Computed values

Q: What does PBEsol on r2SCAN geometries give for the W PKA in WSe2 (tungsten(IV) selenide) (2H, PKA with 6 Se neighbours, 150 atoms, T = 0 K, r2SCAN+rVV10 lattice, direction [-1 0.5 0.5 0.29], 24° from the closest bond vector, passing 1.0 Å from the Se atom 2.3 Å ahead, one run with E_PKA = 35.7 eV) (remark: not checked against measurements)?
A: The stored energy E_stored of the displacement damage after structural relaxation is 13.71 eV.

Task: estimate the HISS result for a pair made of an interstitial H atom and Ga-site Si (H_i–Si_Ga) in wurtzite gallium mononitride (space group P6_3mc) (net spin moment: 1 μB for charge +1, 0 μB for charge 0) (remark: one charge is never the lowest (negative U); the pair isn't bound at some charges; this method missed its lab check).
Answer: donor level (1+/0) above E_v 1.67 eV and donor level (1+/0) below E_c 2.39 eV

Task: estimate the DFT (r2SCAN) result for an added Ag atom in a-Si2N2O (charge +1 e, most stable site in each amorphous cell, cell-averaged) (remark: this method missed its lab check; a learned potential made the glass; the guest binds to a flaw of the glass in some cells).
Answer: NN distance around Ag 2.29 angstrom

Q: What does r2SCAN+rVV10 give for a C atom (bonded to 4 C; one of 2 alike) of intact adsorbed 2,2,6,6-tetramethyl-3,5-heptanedione (enol) on monoclinic HfO2(-111) hydroxylated to 2.3 bridged and 2.3 terminal OH groups/nm² (adsorption density 0.57 nm⁻²) (remark: at best metastable, as a reacted form is lower)?
A: The shortest C-C bond distance is 1.52 angstrom, the longest C–C bond length is 1.54 angstrom and the height z (z = 0 at the top heavy atom of the adsorbate-free surface) is 2.6 angstrom.

Q: What does HSE06 on r2SCAN+rVV10 geometries give for Na-doped tetragonal (P42/nmc) Hf0.5Zr0.5O2 with Na on 6.25% of cation sites and compensating vacancies on 4.69% of O sites (σ = 0, single SQS configuration, Hf15Zr15Na2O61) (remark: not checked against measurements; the tetragonal cell is distorted, and is tetragonal only on average)?
A: The computed band gap (counting any defect levels) is 5.5 eV.

Q: What does hybrid DFT (HSE06) give for Sn-site Tc (Tc_Sn) in rutile tin(IV) oxide (charge +2, spin 1/2, about D2h symmetry)?
A: The total spin population on the O atoms is 0.11 electrons, the total spin population on the Sn atoms is 0.05 electrons and the total spin population on the Tc atoms is 0.84 electrons.

Q: What does LDA on PBEsol geometries give for randomly distributed Al_Si substitutional defects in NiSi2 (nickel disilicide) (space group Fm-3m) (concentration 9% on the silicon sublattice, 5.8 per 100 sites overall)?
A: The electronic density of states at the Fermi energy, N(E_F) is 0.27 states/(eV atom).

Task: estimate the r2SCAN with a full core hole result for an O atom (neighbours Zn at 1.88 Å (which has 4 O), In at 2.07 Å (5 O), In at 2.09 Å (6 O)) in In-Ga-Zn oxide (amorphous, 2:3:1 metal atomic ratio) (no defects, quench #4, broadening = 1 eV, energy calibrated to expt. ZnO peak) (remark: not checked against measurements; a learned potential made the glass).
Answer: O K-edge absorption cross section at the 1st of 4 peaks 0.99 Mb, peak absorption cross section at the oxygen K edge (2nd peak out of 4) 0.60 Mb, O K-edge NEXAFS cross section at the 3rd of 4 maxima 0.61 Mb and O K-edge absorption cross section at the 4th of 4 peaks 0.48 Mb